Pb5Zr4TiO15 [Cm], Ti vacancy by HSE (remark: further charges may be stable) -> transition level ε(+/0) measured from the VBM 0.68 eV, transition level ε(+/0) measured down from the CBM 3.32 eV, transition level ε(0/4-) measured from the VBM 1.09 eV, transition level ε(0/4-) measured down from the CBM 2.91 eV
Ca2Ni21B6 [Fm-3m] by r²SCAN -> magnetic moment 0.00 μB/atom
NiAl2O4 [P4122], (100) surface, ending in half a plane of Ni2O4 over NiAl3O4, from the bulk band edges by r2SCAN+U -> ionization potential (IP) 6.34 eV
orthorhombic dicalcium silicide, silicon monovacancy by r2SCAN with HSE06 band edges (remark: further charges may be stable) -> no-phonon line energy for hole trapping by the defect in charge state +1 0.41 eV, reorganization energy for hole capture by the q = +1 defect 0.21 eV, avg. phonon energy (h⁺ capture at q = +1) 26 meV, Huang–Rhys factor S (lower bound, hole capture, q = +1) 8.1, classical hole capture barrier from the configuration coordinate diagram (initial charge +1) 0.05 eV